PBEsol with spin-orbit coupling in second variation gives NiAs-type MnSb (P63/mmc) an orbital contribution μ_L to the moment of the most magnetic atom in PBEsol of 0.050 μ_B.